First-principles data

With PBEsol ΔSCF on r2SCAN+rVV10 geometries, we obtain for a Sn atom (in a molecule with no bond to the surface; bonded to 4 N) of intact adsorbed Sn(NMe2)4 on α-cristobalite SiO₂ (101) with silanol number αOH = 4.9 nm⁻² (single silanols) (coverage 0.61 per nm²) (remark: its lab check passed, but had no case like this; its calibration, in a metal, may not carry over) a Sn 3d5/2 binding energy (referenced to the vacuum level of the adsorbate-free surface, calibrated to one measured line) of 492.57 eV. With PBEsol ΔSCF on r2SCAN+rVV10 geometries, we obtain for a surface Sn atom (bonded to 6 O; 2.0 Å below the surface's top heavy atom; one of 12 alike) of hydroxylated rutile SnO2(110), with 4.7 terminal OH and 4.7 bridging OH per nm² (remark: its lab check passed, but had no case like this; its calibration, in a metal, may not carry over) a Sn 3d5/2 XPS binding energy on the vacuum scale with single-line experimental calibration of 491.86 eV. With PBEsol ΔSCF on r2SCAN+rVV10 geometries, we obtain for a Sn atom (in C6H18N3Sn; bonded to 3 N, and to 2 Ru of the surface) of reacted Sn(NMe2)4 (split into C6H18N3Sn (on Ru) and C2H6N (on Ru)) on Ru(0001) with a quarter monolayer of atomic oxygen adsorbed at hcp hollows in a (2×2) arrangement (coverage 0.99 per nm²) (remark: its lab check passed, but had no case like this; its calibration, in a metal, may not carry over; other products may be lower) a binding energy of the Sn 3d5/2 photoemission line (zero at the Fermi level, calibrated using one measured line) of 485.45 eV. With r2SCAN ΔSCF on r2SCAN+rVV10 geometries, we obtain for a Sn atom (bonded to 4 N, and to O of the surface) of intact adsorbed Sn(NMe2)4 on amorphous InGaZnO₄ surface with OH at an areal density of 6.9 nm⁻² (coverage 0.86 per nm²) (remark: its lab check passed, but had no case like this; one small patch, and a learned potential made the glass; the surface is metastable, as it has a lower form; its calibration, in a metal, may not carry over; at best metastable, as a reacted form is lower) a Sn 3d5/2 binding energy (referenced to the vacuum level of the adsorbate-free surface, calibrated to one measured line) of 491.83 eV.